First-principles data

| Crystal | Space group | Case | Functional | Remark | Result |
|---|---|---|---|---|---|
| amorphous In-Ga-Zn oxide (In:Ga:Zn = 2:2:1) | - | Zn atom (bonded to 4 O; 3.17 Å from the defect) at interstitial H (charge +1; as a hydroxyl; nearest metals Ga at 2.3 Å, Ga at 2.5 Å, Zn at 2.6 Å, In at 2.7 Å and Zn at 3.2 Å) | DFT-r2SCAN | not checked against measurements; a learned potential made the glass; without the cell's charged background, about 0.2 eV higher per unit of positive charge; with the core hole its sign may differ | initial-state chemical shift of the Zn 1s binding energy from its mean in the defect-free film 0.19 eV; defect-induced initial-state shift in the Zn 1s binding energy of the same atom 0.14 eV |
| a free-standing (001) film of 6 cation layers cut from anatase (I41/amd) TiO2 | - | 2×2 cell, with 2 × (O added as a peroxide) on each face per 57 Å² cell | r²SCAN+rVV10 | not checked against measurements; these methods wrongly put other TiO2 phases below rutile | 0 K formation energy E<sub>f</sub> relative to bulk rutile (P42/mnm) and O<sub>2</sub>(g) 401.0 meV per cation; relative energy of the corresponding bulk phase (bulk rutile, P42/mnm, taken as zero) -4.3 meV per cation |
| 2×1-reconstructed Si(100) slab with both atoms of every dimer singly H-terminated | - | surface Si atom (bonded to H and 3 Si, and to Ru of the adsorbate; 0.2 Å below the adsorbate-free surface's top heavy atom) beside the adsorbed product of the step Si-H* + Ru(EtCp)(dmpd) → Si-Ru(EtCp)* + Hdmpd (dmpd = 2,4-dimethylpentadienyl), θ = 0.85 nm⁻² | r²SCAN ΔSCF on r²SCAN+rVV10 geometries | its lab check passed, but had no case like this; the product may have lower forms | Si 2p3/2 core ionization energy (relative to the vacuum level of the surface with no adsorbate, calibrated using one experimental peak) 103.95 eV; Si 2p3/2 CLS relative to the substrate component 0.10 eV; initial-state part of BE(Si 2p3/2) − BE(substrate Si 2p3/2) 0.09 eV; final-state component of the Si 2p3/2 CLS (referenced to the substrate line) 0.01 eV |
| splitting of adsorbed CHNH<sub>2</sub> into adsorbed CNH<sub>2</sub> and one hydrogen adatom on the silicon-terminated (210) face of HfSi (axis lengths b < c < a) | - | - | optB88-vdW//rev-vdW-DF2 | the same calculation in rev-vdW-DF2 missed its lab check | reaction barrier measured from the adsorbed reactant 1.13 eV |
| rutile TiO<sub>2</sub> supercell (16 formula units) containing 1 oxygen vacancy and 2 Al substituting for Ti | - | lowest-energy configuration found, (101) film under +1% biaxial strain, space group P1, ideal rutile axes, single domain, 0 K, constant strain | DFT-PBEsol | the same calculation in r2SCAN+rVV10 missed its lab check; the rutile cell can't hold a distortion that may lower it; functionals disagree over twofold along one direction; for one orientation of the dopants; the cell is polar, so this may be a frozen ferroelectric's response; undoped rutile TiO2 comes out much too soft | mean zero-frequency dielectric permittivity ε(0) 127; out-of-plane static κ 163; static dielectric constant along a 109; total (electronic + ionic) dielectric constant along b 114; static dielectric constant along c 158 |
| the reaction CF2C(O)CHC(CF3)O* → CF3CCHC(CF2)O* + O* on Al-terminated θ-CuAl2(001) | - | - | optB88-vdW//rev-vdW-DF2 | the same calculation in rev-vdW-DF2 missed its lab check; further bonds break past the saddle | reaction barrier measured from the adsorbed reactant 0.21 eV |
| amorphous indium gallium zinc oxide with an atomic ratio of In:Ga:Zn = 1:1:2 | - | Ga atom (bonded to 4 O; 2.95 Å from the defect) at an O vacancy holding two H (charge 0; as two H on metals; the missing O was bonded to 1 In, 1 Ga and 2 Zn; nearest metals In at 1.9 Å, Zn at 2.4 Å, Zn at 2.4 Å, Ga at 2.7 Å and Zn at 3.4 Å) | LAK on r²SCAN geometries | such values missed their lab check; a learned potential made the glass; includes a lasting rearrangement of the glass; the sign means little, as η is near 1 | ⁷¹Ga quadrupolar coupling constant C_Q 12.2 MHz |
| Σ25 (534)[11-2] symmetric tilt grain boundary in CsCl-type RuAl | - | - | DFT-PBEsol | not checked against measurements | grain-boundary energy, γ<sub>GB</sub> 1.372 J m-2 |
| amorphous InGaZnO4 of low density (5.24 g/cm³) | - | O atom (bonded to 1 Ga and 2 Zn; 2.67 Å from the defect) at an O vacancy (charge 0; the missing O was bonded to 1 In and 3 Zn; nearest metals Zn at 1.8 Å, In at 1.9 Å, Zn at 2.3 Å and Zn at 2.7 Å) | HSE06 on r²SCAN geometries | such values missed their lab check; a learned potential made the glass | C_Q(¹⁷O) 5.45 MHz |
| Cu | Fm-3m, no. 225 | pair of O atoms occupying interstitial sites, 108-site cell, d(O–O) = 3.73 Å, 1 host neighbor in common, CN(O–Cu) = 6 for each | PBEsol on rescaled r²SCAN geometries | not checked against measurements | binding energy E<sub>b</sub> (positive values indicate an attractive interaction) -0.095 eV |
| polar o-phase (Pca21) HfO<sub>2</sub> (101) film with 8 layers of metal ions and vacuum on both sides | - | polar axis c, with 1 × (O²⁻ added on the positive face and O²⁻ taken off on the negative face) per 36 Å² cell | HSE06 on r²SCAN+rVV10 geometries | not checked against measurements; the k-mesh can miss a band edge | ionization potential E<sub>vac</sub> − E<sub>VBM</sub> at the positively polarized surface 7.14 eV; ionization energy of the negative polar surface 5.72 eV; χ (P⁺ surface) 2.80 eV; electron affinity χ of the negatively poled surface 1.38 eV; calculated energy band gap (counting any surface states) 4.34 eV |
| dried amorphous SiO2, with strained, exposed Si and 1.4 free OH per nm² | - | C atom (bonded to 3 H and Al; C-Al 1.95 Å) of intact adsorbed AlMe2(OiPr), coverage 0.69 per nm² | r²SCAN on r²SCAN+rVV10 geometries | one small patch, and a learned potential made the glass; the surface is metastable, as it has a lower form; at best metastable, as a reacted form is lower | ground-state q<sub>Bader</sub>(C) -0.61 e; Bader atomic charge q(C) in the core-hole final state, hole charge counted -1.34 e; Bader electron gain ΔN of the adsorbate in response to core ionization (overestimates the transferred charge) 0.07 |
| aqueous cleavage of the Si-N bond of Si(NH2)3-N(SiH3)2 (a cluster model of silicon nitride) by acetic acid | - | associative pathway, 3 additional explicit waters, etchant concentration 1 mol/L | ωB97M-V/SMD//B3LYP-D4 | this method missed its lab check | free energy of adduct intermediate IM3 with respect to the isolated reactants at 25 °C -15.4 kJ mol⁻¹; Gibbs free energy change at 25 °C on going from the separated reactants to transition state 4 (breaking of the Si-N bond) 61.0 kJ mol⁻¹; G(product complex) − G(separated reactants) at 25 °C -40.8 kJ mol⁻¹ |
| Hg<sub>2</sub>AsF<sub>6</sub> | C2/m, no. 12 | relaxed using the r2SCAN functional, a the shortest axis and b the longest | r²SCAN + SOC + Boltzmann transport with a constant mean free path | not checked against measurements; without dispersion, so weakly bound layers or chains may lie too far apart | transverse orbital magnetoresistance Δρ/ρ at Bλ = 100 T nm (averaged over three axes) 0.22 %; transverse orbital magnetoresistance Δρ/ρ at Bλ = 1000 T nm (averaged over three axes) 22 %; orbital contribution to the longitudinal magnetoresistance at Bλ = 100 T nm, averaged over x, y and z 0.009 %; orbital contribution to the longitudinal magnetoresistance at Bλ = 1000 T nm, averaged over x, y and z 0.51 % |
| amorphous Al3O3N | - | reaction Al-O + H2O → Al-OH + H-O of one molecule with one Al-O bond, at one 1.84 Å bond picked as typical, with the attacked Al bonded to 3 O and 1 N, and the leaving O to 3 Al at angles of 112° and 141° to the bond | r²SCAN+rVV10 | a learned potential made the glass; other bonds change too; the molecule falls apart with no barrier | ZPE correction to ΔE<sub>rxn</sub> (relative to the separated gas molecule and glass) 0.16 eV |
| SiMe2Cl2 adsorbed on bare CoSi2(111), ending in a Si-Co-Si trilayer | - | adsorbed as the whole molecule, 0.91 per square nanometre | r²SCAN+rVV10 | not checked against measurements; at best metastable, as a reacted form is lower in r2SCAN+rVV10 | E<sub>slab</sub>+ads − E<sub>slab</sub> − E<sub>ads</sub>,free -0.42 eV |
| hexafluorobutadiene adsorbed on a free monolayer of WSe2 | - | adsorbed as the whole molecule, 0.66 per square nanometre | r²SCAN+rVV10 | - | energy cost of deforming the surface to its adsorbed geometry 0.00 eV; molecular deformation energy on adsorption 0.01 eV; interaction energy between the distorted adsorbate and distorted surface -0.42 eV; change in nonlocal dispersion energy on adsorption -0.32 eV |
| bare Ru(0001) | - | reaction MoO2Cl2 → MoO2Cl2* (between the inhibitors) at a full inhibitor layer of butanethiol (bound by BuSH → C4H9S* + ½ H2; 5.7 per nm²), less one molecule per cell,, 1.57 nm² cell | rev-vdW-DF2//r²SCAN+rVV10 | not checked against measurements; the top may be a constrained point on the way into the layer | energy of the transition state with respect to the separated reactants -0.34 eV |
| (10-14) facet of MgCl<sub>2</sub> | - | 1.56 nm^2 surface supercell | HSE06-D3(BJ)//r²SCAN+rVV10 | - | valence band edge of the slab, referenced to the vacuum level -8.43 eV; conduction band minimum of the slab relative to vacuum -1.74 eV |
| amorphous Ga-Zn oxide (Ga:Zn = 1:1) | - | H atom (neighbours Zn at 1.60 Å (which has 3 O), Zn at 1.92 Å (3 O); nearest O at 2.51 and 2.68 Å) at an O vacancy holding one H (charge -1; as H on metal; the missing O was bonded to 1 Ga and 3 Zn; nearest metals Ga at 1.5 Å, Zn at 1.7 Å, Zn at 1.8 Å, Zn at 2.0 Å and Ga at 3.3 Å) | HSE06 on r²SCAN geometries | such values missed their lab check, which had only other elements; a learned potential made the glass; metals trap two of the electrons, and in HSE06 such forms are almost never as stable as charge +1 | NQCC C_Q for ²H 0.050 MHz; EFG asymmetry parameter η 0.53 |
| aqueous oxidation of the Si-Si bond of Si(OH)-Si under the dimer of a nine-atom cage cut from Si(100) and capped with H (a cluster model of silicon) by HO2⁻ | - | microsolvated by 3 additional H2O, c(etchant) = 1 mol/L, oxidation in multiple steps | ωB97M-V/SMD//B3LYP-D4 | this method missed its lab check | gas-phase electronic energy term in the Gibbs free energy barrier ΔG‡ at 25 °C -13.0 kJ mol⁻¹; ΔΔG‡_solv (continuum model, 25 °C) 37.6 kJ mol⁻¹; contribution of the zero-point energy change to the free energy of activation at 25 °C -0.5 kJ mol⁻¹; thermal contribution to the activation enthalpy (excluding zero-point energy) at 25 °C -3.6 kJ mol⁻¹; −TΔ‡S (25 °C) 10.4 kJ mol⁻¹ |
| amorphous indium gallium zinc oxide with an atomic ratio of In:Ga:Zn = 3:1:2 | - | O atom (bonded to 3 In; 3.95 Å from the defect) at an O vacancy holding two H (charge 0; as two H on metals; the missing O was bonded to 4 In; nearest metals In at 1.9 Å, In at 2.2 Å, In at 2.4 Å, In at 2.4 Å and Ga at 3.4 Å) | LAK on r²SCAN geometries | such values missed their lab check; a learned potential made the glass | C_Q(¹⁷O) 4.80 MHz |
| gas-phase reaction Hf(CH3)2Cp2 + Si(OH)2(OSiH3)2 → Hf(OSi(OH)(OSiH3)2)(CH3)Cp2 + CH4 | - | second reactant: a molecular model of a geminal silanol; surface modeled: silica | PW6B95-D3(BJ)//ωB97X-D3(BJ) | not checked against measurements | enthalpy change of the reaction at 298 K -213.0 kJ mol⁻¹ |
| thermal ALD of PtSi on Si-terminated PtSi(011) (axes b < a < c) from Pt(CH3)3Cp, then SiCl4, then H2 | - | doses: 10 Pa for 2 s then 100 Pa for 10 s then 100 Pa for 10 s, with 5 s purges | a mean-field microkinetic model on r²SCAN+rVV10//rev-vdW-DF2 (worse than guessing on published processes) | this model missed its lab check; the model has no sink for the precursor's carbon, so any that stays limits growth; saturation is unsure, as dense layers rebuild the surface; no growth of PtSi, with solid SiC favoured; that may be false, as this functional puts deposition too far uphill | net growth per cycle (GPC) of Pt at 100 °C 0.00 atoms/nm²; net growth per cycle (GPC) of Si at 100 °C 0.00 atoms/nm² |
| H-transfer step from adsorbed CHCCCH to the Mo(321) surface, CHCCCH* → CHCCC* + H* | - | - | harmonic transition-state theory on r²SCAN+rVV10//rev-vdW-DF2 | the same calculation in rev-vdW-DF2 missed its lab check on barriers | 200 °C forward rate constant, log10(k/s⁻¹) 7.5; 300 °C forward rate constant, log10(k/s⁻¹) 8.5; 400 °C forward rate constant, log10(k/s⁻¹) 9.2; log10 of the reverse rate coefficient in s⁻¹ per surface site at 300 °C, for unit coverages of the reacting species 3.9; base-10 logarithm of the reactive sticking coefficient at 300 °C 0.0 |
| amorphous WO<sub>3</sub> with 4.1 × 10¹⁴ OH/cm² (model of W native oxide) | - | reaction [C4H9S]* + MoCl5 → Cl* + [C4H9S]MoCl4 at a full inhibitor layer of butanethiol (bound by BuSH + OH* → C4H9S* + H2O; 4.1 per nm²), less one molecule per cell,, A = 1.46 nm², P = 10 Pa | transition-state theory on HSE06-D3(BJ)//r²SCAN+rVV10 | not checked against measurements; from a constrained structure, not a true saddle; one patch of a glass that a learned potential made; with estimated vibrations | Arrhenius activation energy for reaction from the adsorbed state (400 °C) 1.24 eV; log10 k<sub>fwd</sub> (k<sub>fwd</sub> in s⁻¹, adsorbed reactant) at 400 °C 3.9; log10 γ (γ = reaction probability per collision) at 400 °C -2.6 |
| monoclinic ZrO<sub>2</sub> | P2<sub>1</sub>/c, no. 14 | Sc<sub>Zr</sub> center | DFT-r2SCAN | this charge state isn't settled | d<sub>NN</sub>(Sc–O) at q = +2 2.07 Å; displacement of Sc from the lattice site in charge state +2 0.33 Å |
| initially bare Al(100), after adsorbing 18.9 O per nm² | - | reaction H2O(g) → O(surface) + H2(g), 1.27 nm² cell | RPBE//r²SCAN+rVV10 | r2SCAN+rVV10 missed its lab check; a rebuilt layer, which a real surface needn't reach | ΔE<sub>r</sub> averaged over coverage from 0 to this value -1.98 eV |
| the transition state of the gas-phase abstraction RhCl(CO)2 + SiH3 → Rh(CO)2 + SiH3Cl | - | doublet path | ωB97X-D3(BJ) | - | absolute frequency of the imaginary mode 164 1/cm; Rh–Si bond length (additional bond between the reactants) 2.49 Å; Mayer bond index of the additional Rh–Si bond joining the two reactants 0.56; Hirshfeld partial charge summed over the first reactant's atoms -0.01 e; integrated spin density on the atoms of reactant 1 0.98 |
| the gas-phase reaction Fe(C6H6)(dmbd) → Fe(dmbd) + C6H6 | - | dmbd: 2,3-dimethylbutadiene | r²SCAN-D4//PBE0-D3(BJ) | not checked against measurements | BDE_298 241.5 kJ mol⁻¹ |
| I scission step SiI<sub>3</sub>OC(CH<sub>3</sub>)(CHC(CH<sub>3</sub>)(O))* → SiI<sub>2</sub>OC(CH<sub>3</sub>)(CHC(CH<sub>3</sub>)(O))* + I* on the Ni/Si termination of NiSi(111) | - | - | rev-vdW-DF2 | not checked against measurements; a lower, chelated state may have been missed | ΔE of reaction with adsorbates at infinite separation -1.65 eV |
| the aqueous oxidation of the Si-Si bond of SiH(OH)-Si on an edge of a ten-atom cage cut from silicon and capped with H, as on a (100) face (a cluster model of silicon) by H2O2 | - | 3 further explicit waters, etchant at 1 mol/L, multistep oxidation | ωB97M-V/C-PCM//B3LYP-D4 | this method missed its lab check; in ωB97M-V/SMD it lies below a neighboring minimum, so is no barrier from that side | G<sub>rel</sub> of the Si–O bond-forming, H-transfer transition state TS1 (25 °C, zero at separated reactants) 72.0 kJ mol⁻¹ |